First-principles data

r2SCAN+D3(BJ) predicts that C$_{8}$H$_{18}$N$_{2}$S$_{4}$ in C2/m has a mean electron effective mass of 1.55 electron masses.
HSE06+D3(BJ) gives SnMo3S2Se6 in P-6m2 a density of states within about 0.4 eV of the Fermi level of 0.134 states/eV per atom.
MACE-MPA-0 (machine-learned potential) predicts that Co2WAl3 in P-4m2 has an elastic constant C44 of 38.89 GPa, a Poisson's ratio (Hill average) of 0.331, a longitudinal speed of sound in a polycrystal of 5.554 km/s, a transverse speed of sound in a polycrystal of 2.790 km/s and an elastic Debye temperature of 376.3 K.
PBEsol predicts that ordered Zr$_{0.5}$Ti$_{0.5}$O$_{2}$ in P2/c (biaxial ε$_{∥}$ = -3%, (010) plane) has a hole mass (harmonic mean over directions) of 1.667 m_e, an energy relative to the unstrained cell of 26.41 meV/atom and a mean in-plane stress, positive in tension of -13.92 GPa.
PBEsol predicts that LiO$_{2}$I in C2/c has a mean distance from the Li site to its 6 nearest neighbours of 2.306 Å.
SevenNet-0 (machine-learned potential) predicts that Ga$_{2}$AlBN$_{4}$ in P-6m2 (remark: doubtful: it relaxed to a cell whose proportions differ from the given one's by over 8%; without LO-TO splitting) has a highest zone-center phonon frequency of 927 cm⁻¹.
r2SCAN predicts that Cs$_{2}$PbZn$_{2}$S$_{4}$ in C2/m (biaxial ε$_{∥}$ = -0.8%, (001) plane) has a mean electron effective mass of 0.50 electron masses.
HSE06+D3(BJ) gives C$_{2}$H$_{7}$ClN$_{4}$O$_{5}$ in P2$_{1}$/c (external pressure of 6 GPa) a calculated smallest direct gap of 6.509 eV.
r2SCAN predicts that KBaMo6S6 in P-6 has a density of states within about 0.4 eV of the Fermi level of 0.334 states/eV per atom.
MACE-MPA-0 (machine-learned potential) predicts that Hf$_{4}$CO in Pmmm has a formation energy of -1.27 eV per atom.
r2SCAN gives Ti$_{4}$CoNiAl$_{5}$ in Pm (biaxial ε$_{∥}$ = -2%, (010) plane) a density of states within about 0.4 eV of the Fermi level of 0.537 states/eV per atom and a mean in-plane stress, positive in tension of -5.326 GPa.
TM predicts that MgB$_{2}$GeO$_{6}$ in R-3 has a median energy of the optical transitions of 11.65 eV.